{"compound": "Mg5S4Br2", "space_group": "P3m1, No. 156", "system": "spin polarization neglected", "method": "r2SCAN+rVV10", "formation energy [eV per atom]": -1.61}
{"compound": "TaMoN", "space_group": "P4/nmm, No. 129", "method": "r²SCAN", "formation energy [eV per atom]": -0.89}
{"compound": "YCl2F", "space_group": "P6_3/mmc, No. 194", "method": "r2SCAN+rVV10", "formation energy [eV per atom]": -3.29}
{"compound": "Y2MnFeO7", "space_group": "Imma, No. 74", "method": "r2SCAN+U", "formation energy [eV per atom]": -2.73}
{"compound": "Be6B2C3", "space_group": "P-3m1, No. 164", "method": "r²SCAN", "formation energy [eV per atom]": -0.10}
{"compound": "MgZrN2", "space_group": "P3m1, No. 156", "method": "r²SCAN", "formation energy [eV per atom]": -1.51}
{"compound": "CuTiS2", "space_group": "P-3m1, No. 164", "method": "r²SCAN", "formation energy [eV per atom]": -1.05}
{"compound": "KLi2PS4", "space_group": "I-42m, No. 121", "method": "HSE", "formation energy [eV per atom]": -1.08}
{"compound": "Ti3O", "space_group": "Immm, No. 71", "method": "GGA-PBEsol", "formation energy [eV per atom]": -1.42}
{"compound": "LiTiO2", "space_group": "Fddd", "method": "r2SCAN+U", "formation energy [eV per atom]": -2.85}
{"compound": "BaNiGe3", "space_group": "I4mm, No. 107", "method": "r²SCAN", "formation energy [eV per atom]": -0.44}
{"compound": "Pt2Ge", "space_group": "Fm-3m, No. 225", "method": "GGA-PBE", "formation energy [eV per atom]": -0.36}
{"compound": "TiTaRe", "space_group": "I4mm", "method": "GGA-PBEsol", "formation energy [eV per atom]": -0.30}
{"compound": "LaRhTe", "space_group": "F-43m, No. 216", "method": "r2SCAN+rVV10", "formation energy [eV per atom]": -1.26}
{"compound": "Cs4Au3F", "space_group": "I-4m2, No. 119", "method": "r2SCAN+rVV10", "formation energy [eV per atom]": -0.93}
{"compound": "NaTlPdF6", "space_group": "R3", "method": "r²SCAN", "formation energy [eV per atom]": -1.99}